crystal  system  functional  remark  stretching force constant between carbon and each of its 4 nearest arsenic atoms [eV/Å²]
cubic BAs  substitutional C on the B site, charge-neutral, 1 unpaired spin  hybrid DFT (HSE06)  rough, as its electronic state depends on the k-points; the force constants are rough  5.3